First-principles data

acac adsorbed on Rh(111), acac: acetylacetonate
functional: rev-vdW-DF2
net charge of the adsorbed species by Bader analysis: -0.73 e
work-function difference between the surface with and without the adsorbate, one adsorbate per 1.01 nm²: -0.69 eV
wavenumber of the stiffest harmonic adsorbate mode: 3033 cm^-1

aqueous half-reaction [Co(OH)4(H2O)2]⁻ + H⁺ + e⁻ ⇌ [Co(OH)3(H2O)2]⁻ + H2O
functional: ωB97M-V/SMD//B3LYP-D4 with 12 explicit outer waters
remark: the method's mean absolute error on like measurements is 0.19 V
standard reduction potential on the SHE scale: 1.38 V

hydrogen-passivated silicon (001) 2×1 surface having SB steps with rebonded edge atoms, reaction SiHCl3(g) + H* → SiHCl2* + HCl(g) (exchange with a surface group; the two bonds swap partners) at a surface Si atom that is rebonded to a step, 4.73 nm² surface cell
functional: transition-state theory on ωB97M-V//r²SCAN+rVV10 with a CCSD(T) cluster correction
remark: not checked against measurements
log10 of the rate coefficient in s⁻¹ for crossing the barrier out of the adsorbed state at 800 °C: 3.1
log10 of the rate coefficient in s⁻¹ for crossing the barrier out of the adsorbed state at 1000 °C: 4.7

e + W(CO)5(N2) → CO + W(CO)4(N2)+ + 2e (dissociative ionization, gas phase)
functional: r²SCAN-D4//ωB97X-D3(BJ)
remark: not checked against measurements
minimum energy thermochemically required for the reaction at 0 K: 10.38 eV

CH3O adlayer on the Si-terminated IrSi(011) surface (axes b < a < c), surface cell area 1.57 nm²
functional: r²SCAN+rVV10//rev-vdW-DF2
remark: not checked against measurements; the surface itself rearranges
ΔEf per adsorbate at θ = 6.4 nm⁻² (ref. CH4(g), H2O(g), H2(g)): -0.01 eV
ΔEf per adsorbate at θ = 7.6 nm⁻² (ref. CH4(g), H2O(g), H2(g)): 0.19 eV
ΔEf per adsorbate at θ = 8.9 nm⁻² (ref. CH4(g), H2O(g), H2(g)): 0.33 eV
ΔEf per adsorbate at θ = 10.2 nm⁻² (ref. CH4(g), H2O(g), H2(g)): 0.48 eV

bixbyite In2O3 (Ia-3), F on O's site, charge +1, no free-carrier scattering, 1e20 defects/cm³
functional: PBEsol (partly with r²SCAN force constants) + T-matrix and Boltzmann transport
remark: the same calculation in r2SCAN missed its lab check on dopants that give free carriers; the change in the bonds probably reaches beyond the atoms calculated
lattice thermal conductivity at 300 K with defect scattering from the mass difference only: 12.8 W/(m K)

the gas-phase reaction [Ge(OH)2]2 → 2 Ge(OH)2
functional: ωB97M-V//PBE0-D3(BJ)
remark: not checked against measurements
dissociation enthalpy at 298 K: 93.3 kJ mol⁻¹
Gibbs free energy change of the reaction at 298 K and 1 bar: 41 kJ mol⁻¹
Gibbs free energy change of the reaction at 500 K and 1 bar: 5 kJ mol⁻¹
Gibbs free energy change of the reaction at 700 K and 1 bar: -29 kJ mol⁻¹

an isolated pair of neutral N and Rh atoms, lowest electronic state found
functional: scalar-relativistic r²SCAN
HOMO energy at 1 Å: -4.21 eV
HOMO energy at 1.1 Å: -4.46 eV
HOMO energy at 1.2 Å: -4.70 eV
HOMO energy at 1.3 Å: -4.89 eV
HOMO energy at 1.4 Å: -4.40 eV
HOMO energy at 1.5 Å: -4.73 eV

amorphous InGaZnO4 generated with a cooling rate of 3 K/ps, O atom (neighbours Ga at 1.83 Å (which has 4 O), Zn at 1.91 Å (5 O), In at 2.14 Å (5 O)), defect-free, melt-quenched sample 1, broadened by 1 eV, energy scale aligned to the experimental peak of ZnO
functional: r²SCAN with half a core hole
remark: not checked against measurements; a learned potential made the glass
σ_peak (O K-edge absorption, 1st of 4 peaks): 1.07 Mb
O K-edge absorption cross section at the 2nd of 4 peaks: 0.97 Mb
maximum cross-section of the 3rd of 4 peaks in the O K-edge absorption spectrum: 0.47 Mb
oxygen K-edge X-ray absorption cross section at peak 4 of 4: 0.50 Mb

gas-phase dissociation Hf(OMe)4(PH3)⁻ → Hf(OMe)3(PH3) + OCH3⁻
functional: ωB97M-V//ωB97X-D3(BJ)
remark: not checked against measurements; the ion is at best metastable
ΔE of dissociation at 0 K: 3.05 eV

intermetallic HfSn2 (#180), relaxed using the r2SCAN functional
functional: r²SCAN + spin-orbit coupling
ballistic-limit conductance per cross-sectional area, current crossing the (0001) plane: 0.404 ×10¹⁵ S/m²
ballistic-limit conductance per cross-sectional area, current crossing the (10-10) plane: 0.477 ×10¹⁵ S/m²
ballistic-limit conductance per cross-sectional area, current crossing the (11-20) plane: 0.481 ×10¹⁵ S/m²
ballistic-limit conductance per cross-sectional area, current crossing the (10-11) plane: 0.460 ×10¹⁵ S/m²

the gas-phase dissociative electron attachment e⁻ + CuCp(PH3) → Cu(PH3) + Cp⁻
functional: r²SCAN-D4//ωB97X-D3(BJ)
remark: not checked against measurements
minimum energy thermochemically required for the reaction at 0 K: 1.94 eV

freestanding (110)-oriented ZrO2 thin film 6 cation layers thick, cut from the ferroelectric orthorhombic Pca2_1 phase, polar c axis, bare surfaces
functional: r²SCAN+rVV10
remark: not checked against measurements; the k-mesh can miss a band edge
IP (average of both sides): 5.86 eV
average electron affinity (EA) of the top and bottom surfaces: 1.85 eV
computed energy gap (counting any surface states): 4.0 eV

hexagonal GaN, V_Ga–O_N pair, minimum-energy configuration at every charge state
functional: HSE06 hybrid DFT
remark: not checked against measurements
V_rel (q = -1, EF = VBM): 2.2 Å^3
Ω_rel for q = -1 with EF at the conduction-band minimum: -3.9 Å^3
slope of defect formation energy vs. (001) biaxial tensile strain, charge state -1, Fermi level at VBM: -25 meV/%
dE_f/dε for uniaxial stress ∥ [100] (ε > 0 in tension, q = -1, EF = E_VBM, min. over orientations): -25 meV/%
maximum strain derivative of the defect formation energy over orientations, uniaxial tension along [100], charge state -1, Fermi level at the VBM: 15 meV/%

the gas-phase dissociative ionization e⁻ + OPh → Ph + O⁺ + 2 e⁻, parent molecule: phenoxyl radical
functional: B2GP-PLYP-D3(BJ)//ωB97X-D3(BJ)
remark: not checked against measurements; spin-contaminated
minimum energy thermochemically required for the reaction at 0 K: 18.85 eV

gas-phase reaction Hf(CH3O)3Cp + cyclo[OSiH2OSiH2OSiH2] → Hf(OSiH2OSiH2OSiH2OCH3)(CH3O)2Cp, second reactant: a molecular model of a siloxane ring of three Si; surface modeled: silica
functional: PW6B95-D3(BJ)//ωB97X-D3(BJ)
remark: not checked against measurements
activation enthalpy at 298 K relative to the separated reactants on the singlet surface: -41.5 kJ mol⁻¹

amorphous In-Zn oxide (In:Zn = 1:3), Zn atom (neighbours O at 1.93, 2.01, 2.03 and 2.07 Å; H at 2.02 Å; nearest metal Zn at 2.86 Å; 2.02 Å from the defect) at interstitial H (charge 0; as H on metal; nearest metals Zn at 1.7 Å, Zn at 2.0 Å, Zn at 2.0 Å, Zn at 2.7 Å and Zn at 3.1 Å)
functional: HSE06 on r²SCAN geometries
remark: a learned potential made the glass; the structure isn't a minimum in HSE06; this form is never the stable one in HSE06
s-channel spin population in the atom's projector augmented-wave sphere: -0.006 electrons
p spin population ρp inside the atom's PAW sphere: -0.004 electrons
d-projected spin population within the atomic PAW sphere: 0.016 electrons

gaseous PCl5⁺, doublet, in loosely held pieces, cation of: phosphorus pentachloride
functional: ωB97X-D3(BJ)
shortest P–Cl interatomic distance: 1.940 Å

4H-SiC, H_i–Mg_Si pair, 4H polytype, charge 0, spin 1/2, on the quasi-cubic site of Si, about C1 symmetry, nucleus: Mg with 1 H at 1.75 Å and 5 C at 2.00 to 2.60 Å, part of the defect, 2.07 Å from the atom with the most spin
functional: DD-PBE0 on HSE06 geometries
remark: the sign means little, as η is near 1
CQ(²⁵Mg): -21.8 MHz

amorphous indium gallium oxide with an atomic In:Ga ratio of 1:1, O atom (bonded to 1 In and 2 Ga; 3.19 Å from the defect) at an O vacancy holding one H (charge +1; as H on metal; the missing O was bonded to 2 In and 1 Ga; nearest metals In at 1.8 Å, In at 2.0 Å, Ga at 2.8 Å, In at 3.6 Å and Ga at 3.7 Å)
functional: LAK on r²SCAN geometries
remark: such values missed their lab check; a learned potential made the glass; includes a lasting rearrangement of the glass
nuclear quadrupole coupling constant C_Q of ¹⁷O: 5.01 MHz

a bilayer of α-In2Se3-type In2S3 (fourfold side up) on α-In2Se3-type In2S3 (fourfold side down) in AbBcA BaCcB stacking, sites lettered from the bottom, anions in capitals, in an applied vertical field D/ε0, positive upward, atoms held fixed, steps are vacuum above minus below, without the applied field's own drop
functional: rev-vdW-DF2
remark: not checked against measurements
electrostatic potential step at D/ε0 = -2 V/nm: -3179.5 mV
electrostatic potential step at D/ε0 = -1 V/nm: -1584.0 mV
electrostatic potential step at D/ε0 = -0.4 V/nm: -627.0 mV
electrostatic potential step at D/ε0 = 0 V/nm: 10.9 mV
electrostatic potential step at D/ε0 = 0.4 V/nm: 648.8 mV
electrostatic potential step at D/ε0 = 1 V/nm: 1605.8 mV

Mg interstitial in a-InGaZnO4, in charge state +2, EF = (E_VBM + E_CBM)/2, averaged over the most favourable site per cell
functional: DD-PBE0 on r²SCAN geometries
remark: not checked against measurements; a learned potential made the glass
E_sol vs. isolated Mg atom: -7.18 eV

gas-phase electron-impact dissociative ionization GeCl2Br2 + e⁻ → Br⁺ + GeCl2Br + 2e⁻
functional: PBE0-D3(BJ)//ωB97X-D3(BJ)
remark: not checked against measurements
minimum energy thermochemically required for the reaction at 0 K: 14.85 eV

Al2O3/In-terminated InAs(001), In atom (bonded to 1 H at 1.70 Å, 1 O at 2.13 Å and 2 As at 2.60 to 2.61 Å; 0.8 Å into the InAs from the interface) in a stack
functional: HSE06 hybrid DFT
remark: one small model of the interface
q_In (IAO, ground state): 0.56 e